{"compound": "LaScY2O6", "space_group": "Cm, No. 8", "method": "optB88-vdW", "cell volume per atom [Å³ per atom]": 13.9}
{"compound": "GaAlAsSb", "space_group": "R3m, No. 160", "system": "(11-20) slab, 4.2 Å film", "method": "LDA", "surface formation energy [J/m^2]": 0.62}